Task: estimate the optB86b-vdW result for WC₂ (space group R3̄m, rhombohedral).
Answer: enthalpy of formation 1.0 eV atom⁻¹

Q: What does rVV10 give for OsN₃O₃Br (space group P6₃mc, hexagonal)?
A: The lowest ω_opt(Γ) (< 0 if imaginary) is 23.64 cm⁻¹.

Task: estimate the HSE06 result for Cd₂FeSeTe₂ (space group C2/m, monoclinic) (at the lattice parameters of FeGe₂SeTe₂) (remark: doubtful: the cell's symmetry or starting geometry may have kept it from a lower structure).
Answer: largest on-site spin moment 3.424 μ_B

Task: estimate the SevenNet-0 (machine-learned potential) result for Ga2PSb (space group P3m1) (P3m1 order with 25% unlike pairs).
Answer: volume 25 Å³ per atom

Task: estimate the MACE-MPA-0 (machine-learned potential) result for ZnSnS3 (space group R-3).
Answer: Voigt–Reuss–Hill shear modulus 12.36 GPa, Young's modulus (Voigt–Reuss–Hill average) 32.41 GPa, elastic modulus C11 111.8 GPa, elastic modulus C12 46.27 GPa, elastic modulus C13 4.95 GPa and elastic modulus C33 20.38 GPa

Task: estimate the PBEsol result for Sn₂Mn₃Se₂ (space group R3̄m, rhombohedral) (at the lattice parameters of Mn₃Sn₂S₂).
Answer: average nearest-neighbour interatomic distance 2.405 Å and mean bond length between the Se site and its 3 nearest neighbours 2.288 Å

Task: estimate the PBEsol result for MgSnP2O8 (space group C2/m) (+0.5% biaxial strain in the (010) plane).
Answer: E(ε) − E(0) 0.085 meV atom⁻¹ and ⟨σ∥⟩ (tension positive) 0.683 GPa

Task: estimate the r2SCAN result for G-phase Al₁₂Mn (ε_biax = -1.5% in the (001) plane).
Answer: DOS within ~0.4 eV of EF 0.263 states/eV per atom, E(ε) − E(0) 5.161 meV atom⁻¹ and ⟨σ∥⟩ (tension positive) -3.646 GPa